Simulation summary

Q: What does SOGGA give for tetragonal Zr-Ag-Ga compound ZrAgGa2 (#123)?
A: The frequency of the lowest Γ-point optical mode (negative values denote imaginary frequencies) is 100.4 cm⁻¹.

Q: What does DFT (r2SCAN) give for rhombohedral Pb3SnSTe3 (#160) (uniaxial strain ε = -2% along [0001]) (remark: without LO-TO splitting)?
A: The highest Γ-point phonon frequency is 183 cm⁻¹.

Q: What does rSCAN give for monoclinic CsAlS2 (cesium aluminum sulfide) (#15) (uniaxial strain ε = +0.8% along [010])?
A: The theoretical band gap is 4.01 eV.

Q: What does MACE-MPA-0 (machine-learned potential) give for Si7C (Amm2) (+2.25% shear strain between [100] and [001]) (remark: without LO-TO splitting)?
A: The highest Γ-point phonon frequency is 508 cm⁻¹.

Task: estimate the DFT (PBEsol) result for tetragonal Ti-Ru-Al compound TiRuAl6 (#123).
Answer: E_form -0.36 eV atom⁻¹

Task: estimate the PET-OMAD-S (machine-learned potential) result for V2MoAu (P4/mmm).
Answer: C44 78.68 GPa, Hill-averaged Poisson ratio 0.333, v_L (polycrystal) 5.158 km/s, S-wave velocity of the polycrystalline material 2.580 km/s and elastic Debye temperature θ_D 353.5 K

Q: What does DFT (PBEsol) give for GeSe2 (C2221)?
A: The frequency of the lowest Γ-point optical mode (negative values denote imaginary frequencies) is -37.21 cm⁻¹.

Task: estimate the HISS+SOC result for monoclinic K2YBiS4 (potassium yttrium bismuth sulfide) (#10).
Answer: elastic Debye temperature θ_D 296.8 K

Q: What does PET-MAD-S 1.6 (machine-learned potential) give for rhombohedral Mg2Zn3Se5 (magnesium zinc selenide) (#160)?
A: The Hill shear modulus is 23.47 GPa, the E_VRH is 61.51 GPa, the C11 is 91.81 GPa, the C12 is 37.02 GPa, the C13 is 31.67 GPa and the C33 is 102.7 GPa.

Q: What does hybrid DFT (HSE06) give for tetragonal Mg5ZnSe (magnesium zinc selenide) (#123)?
A: The theoretical band gap is 0.00 eV.

Q: What does DFT (PBEsol) give for tetragonal NbTiGe (niobium titanium germanide) (#139)?
A: The cell volume per atom is 16.0 Å^3/atom.

Q: What does BEEF-vdW give for tetragonal Fe-Ir-Al compound FeIr2Al3 (#123)?
A: The theoretical band gap is 0.00 eV.

Q: What does DD-r2SCANH give for cubic LaInF6 (lanthanum indium fluoride) (#225)?
A: The theoretical lowest direct band-gap energy E_dir is 12.18 eV.

Q: What does r2SCAN+SOC give for rhombohedral Au2Cu2SnSb (gold copper tin antimonide) (#160)?
A: The cell volume per atom is 20.0 Å^3/atom.

Q: What does r2SCAN+D3(BJ) give for monoclinic Mo2SeTe3 (#6) (uniaxial strain ε = -1.5% along [100])?
A: The longest Se bond length in the first coordination shell is 2.521 Å and the average strain perpendicular to the loading direction is 0.625 %.

Q: What does DFT (PBEsol) give for trigonal BaTa2O6 (barium tantalum oxide) (#162) (+3% isotropic strain within the (11-20) plane)?
A: The static dielectric constant κ is 18.7.
Experiment gives BaTa2O6 (phase not stated) a static permittivity of 22 (film, sputtered).

Q: What does SevenNet-0 (machine-learned potential) give for tetragonal GdOF (#129)?
A: The frequency of the lowest Γ-point optical mode (negative values denote imaginary frequencies) is 79.89 cm⁻¹.

Q: What does DFT (r2SCAN) give for rhombohedral Ca4TeSe3 (#166)?
A: The frequency of the lowest Γ-point optical mode (negative values denote imaginary frequencies) is 67.27 cm⁻¹, the average high-frequency dielectric constant is 5.340, the mean long-wavelength refractive index is 2.311 and the double refraction (n_e − n_o) is -0.012.

Task: estimate the PET-OMat-S (machine-learned potential) result for monoclinic Ta-Ru compound Ta5Ru (#12).
Answer: cell volume per atom 17.4 Å^3/atom

Q: What does DFT (PBEsol) give for cubic Au-Cu-Pd compound AuCu4Pd (#216)?
A: The cell volume per atom is 12.8 Å^3/atom.

Task: estimate the DFT (PBEsol) result for trigonal MgZn5Te6 (magnesium zinc telluride) (#156) (-1.6% isotropic strain within the (10-10) plane).
Answer: frequency of the lowest Γ-point optical mode (negative values denote imaginary frequencies) 21.08 cm⁻¹

Task: estimate the DD-RSH-CAM result for wurtzite CdSe (#186) (P = 1 GPa).
Answer: theoretical band gap 1.77 eV
Experiment gives CdSe (hexagonal, P63mc) at ambient pressure a band gap of 1.74 eV.

Task: estimate the PBEsol+SOC result for monoclinic Fe-Co-Ni-Pd compound Fe6Co4NiPd (#12).
Answer: average DOS within approximately ±0.4 eV of the Fermi level 0.980 states/eV per atom, largest on-site spin moment 2.745 μ_B and maximum absolute m_orb over all atomic sites 0.070 μ_B

Q: What does RS-DDH give for zinc-blende CdTe (#216) (+3% [001] uniaxial strain, lateral dimensions fixed)?
A: The theoretical lowest direct band-gap energy E_dir is 1.131 eV.
As measured, unstrained CdTe (zinc blende, F-43m) has a band gap of 1.5 eV.

Task: estimate the vdW-DF-cx result for SnGe7C2 (I-4m2).
Answer: cell volume per atom 19.6 Å^3/atom

Q: What does hybrid DFT (HSE06) give for tetragonal Mg-Pt-In compound MgPt2In (#123) (remark: without LO-TO splitting)?
A: The highest Γ-point phonon frequency is 321 cm⁻¹.

Task: estimate the DFT (r2SCAN) result for hexagonal Sr-Hg-Sn compound SrHgSn (#186) (uniaxial strain ε = +2% along [0001]).
Answer: theoretical band gap 0.00 eV

Q: What does DFT (r2SCAN) give for trigonal Pb3SnS2Te2 (#156) (P = 6 GPa)?
A: The cell volume per atom is 27.2 Å^3/atom.

Task: estimate the DFT (PBEsol) result for Ti3Cu (Pm-3n).
Answer: v_L (polycrystal) 6.073 km/s, S-wave velocity of the polycrystalline material 3.220 km/s and elastic Debye temperature θ_D 434.9 K

Task: estimate the r2SCAN+rVV10 result for rhombohedral In2Al3P4As (#160).
Answer: E_form -0.52 eV atom⁻¹

Task: estimate the DSH result for 3R-MoS2 (uniaxial strain ε = +3% along [0001]).
Answer: theoretical band gap 1.65 eV

Task: estimate the DFT (PBEsol) result for rhombohedral Sr-Pt-Al compound SrPtAl2 (#160).
Answer: C13 27.46 GPa, C33 84.66 GPa, C44 24.08 GPa, Drude plasma energy ħω_p averaged over directions 4.572 eV, free-carrier plasma energy in the ab plane 4.882 eV and Drude plasma frequency for light polarized along c 3.880 eV